Simulation summary

| crystal | space group | case | theory | remark | substitution energy [eV] |
|---|---|---|---|---|---|
| monoclinic Sc₂MgCSb | P2/m, #10 | chlorine on the carbon site, site fraction 1/6 | PBEsol | - | 1.04 |
| orthorhombic Cu₃FeHf₄ | Pmmm, #47 | cadmium on the copper site (next to 4 Cu, 2 Fe and 8 Hf), site fraction 1/12 | r2SCAN | doubtful: the cells may differ in a second way, such as a distortion that only some of them made, so their differences needn't come from the stated change | 0.71 |